formula & system & functional & remark & Si 2p XPS peak shift towards higher binding energy from the average position inside the elemental silicon [eV] \\
\hline
SiO2 on Si(001) & mean line of the regular Si atoms inside the amorphous SiO2 in a stack & HSE06 ΔSCF & one small model of the interface; the frozen core made Si's shifts 12% too large in test molecules; includes this model's interface dipole & 4.09 \\